* Si3C2Ge (I-4m2): PBEsol density of states within about 0.4 eV of the Fermi level 0.203 states/eV per atom
* Ti3Nb2N5 (I4/mmm), P atom occupying a N lattice site (next to 6 Ti), 10% P-doped: r2SCAN density of states within about 0.4 eV of the Fermi level 0.430 states/eV per atom
* Ba2CaOsO6 (Fm-3m), Sr atom occupying a Ba lattice site, 1/8 substitution: PBEsol (remark: not the ground state) density of states within about 0.4 eV of the Fermi level 0.423 states/eV per atom, spin polarisation near the Fermi level 46.66 %, net spin moment of the cell 6.986 μB, largest spin moment on one atom 1.104 μB
* TaNbN2 (Pmm2), C atom occupying a N lattice site (next to 4 Nb and 2 Ta), 12.5% C-doped: PBEsol (remark: doubtful) density of states within about 0.4 eV of the Fermi level 0.239 states/eV per atom
* CaF2-type NiSi2: LDA density of states within about 0.4 eV of the Fermi level 0.280 states/eV per atom
* NbWSSe3 (P3m1), I atom occupying a S lattice site, 1/4 substitution: TPSS density of states within about 0.4 eV of the Fermi level 0.357 states/eV per atom
* ZrMoS3Te (P3m1), neutral antisite Mo on the Zr sublattice (site 2 of 2), supercell of 36 atoms: LDA density of states within about 0.4 eV of the Fermi level 0.297 states/eV per atom
* C14 SrMg2 (P6_3/mmc), Zr atom occupying a Sr lattice site, 25% Zr-doped: LDA density of states within about 0.4 eV of the Fermi level 0.906 states/eV per atom
* ZrMo2 (I4_1/amd), with -0.8% equibiaxial strain applied parallel to (001): PBEsol density of states within about 0.4 eV of the Fermi level 0.628 states/eV per atom
* Ag2NbAsO6 (R32): PBEsol density of states within about 0.4 eV of the Fermi level 0.128 states/eV per atom
* AgW3 (Fm-3m): PBE density of states within about 0.4 eV of the Fermi level 0.990 states/eV per atom
* CSi7 (Amm2), neutral Si vacancy (site 3 of 5), 32-atom cell: PBEsol density of states within about 0.4 eV of the Fermi level 0.237 states/eV per atom
* TiNbC (P3m1): PBEsol density of states within about 0.4 eV of the Fermi level 0.781 states/eV per atom
* Ge2SiC (P3m1), Al atom occupying a Si lattice site, 1/9 substitution: PW91 density of states within about 0.4 eV of the Fermi level 0.180 states/eV per atom
* Ca3Au3PSb2 (P-6), S substituting for Sb (next to 6 Au and 3 Ca), 25% S: rev-vdW-DF2 density of states within about 0.4 eV of the Fermi level 0.186 states/eV per atom
* Cu3SSe2 (Cmcm), Cl atom occupying a Se lattice site, 1/12 substitution: PBE density of states within about 0.4 eV of the Fermi level 0.445 states/eV per atom
* Ti2P (P-62m), neutral Ti vacancy (11-fold site), 27-atom cell: LDA (remark: doubtful) density of states within about 0.4 eV of the Fermi level 0.713 states/eV per atom
* BaSrNb2O6 (I4/mmm), In atom occupying a Nb lattice site, 1/6 substitution: LDA density of states within about 0.4 eV of the Fermi level 0.191 states/eV per atom
* Pt5CdAs (P4/mmm), Pb atom occupying an As lattice site, 1/4 substitution: PBE density of states within about 0.4 eV of the Fermi level 0.499 states/eV per atom
* HfIr3Rh3As4 (Amm2): WC density of states within about 0.4 eV of the Fermi level 0.511 states/eV per atom
* CsCl-type CoFe, neutral Fe vacancy, supercell of 32 atoms: PBEsol density of states within about 0.4 eV of the Fermi level 0.632 states/eV per atom, spin polarisation near the Fermi level -44.01 %, net spin moment of the cell 68.05 μB, largest spin moment on one atom 2.751 μB
* Ta2WMoS8 (Pmm2), neutral Ta vacancy (site 1 of 2), supercell of 24 atoms: r2SCAN+D3(BJ) density of states within about 0.4 eV of the Fermi level 0.427 states/eV per atom
* CdSiCTe (P3m1), B substituting for Si, 1 in 9: PBE+D3(BJ) density of states within about 0.4 eV of the Fermi level 0.210 states/eV per atom
* RuB2-type OsB2, C atom occupying a B lattice site, 6.25% C-doped: MS2 density of states within about 0.4 eV of the Fermi level 0.241 states/eV per atom